First-principles data

| Crystal | Theory | Remark | Result |
|---|---|---|---|
| Er$_3$Si$_5$ contact on 4H-SiC(000$\bar{1}$) | r2SCAN with HSE06 band edges | this method failed its lab check; 4f levels left out | n-type SBH 2.05 eV; p-type SBH 1.08 eV |
| fluorite-type NiSi$_2$(111)/monoclinic LaVO$_4$(001) stack | r2SCAN+rVV10 with HSE06 band edges | this method failed a lab check: a barrier's change between two metals on one substrate | n-type SBH 0.67 eV; p-type SBH 4.45 eV |
| LuSi contact on Si(100), with interfacial Ga | r2SCAN with HSE06 band edges | this method failed its lab check | n-type SBH 0.37 eV; p-type SBH 0.74 eV |
| interface between a-Al$_2$O$_3$ and InGaSb$_2$ | r2SCAN with hybrid band edges | a learned potential made the glass; this method failed its lab check | conduction-band offset ΔE$_c$ (Al$_2$O$_3$ minus InGaSb$_2$) 3.011 eV; valence-band offset ΔE$_v$ (barrier for holes from InGaSb$_2$ into Al$_2$O$_3$) 4.119 eV |